crystal; symmetry; system; theory; mean atomic volume [A^3/atom]
LuF3; Pm-3m; -; WC; 19.4
Ti3Ru2Cu; P4/mmm; uniaxial strain ∥ [001]: +1.6%; PBEsol; 14.2
PbRuO3; Pnma; under an applied pressure of 8 GPa; PBEsol; 11.6
Sr2HgGe; Fm-3m; -; revTPSS; 29.5